First-principles data

* monoclinic HfO2(001) after amination to coverages of 3.8 nm⁻² bridging NH2 and 3.8 nm⁻² bridging OH, reaction O-H* + HfCl4 → O-HfCl3* + HCl, simulation cell cross-section 1.06 nm²: rev-vdW-DF2//r²SCAN+rVV10 (remark: not checked against measurements; the slab has a lower form) reaction energy to the adsorbed products, relative to the separated reactants -1.83 eV, reaction energy from the separated reactants to the separated products -1.33 eV, product desorption energy 0.50 eV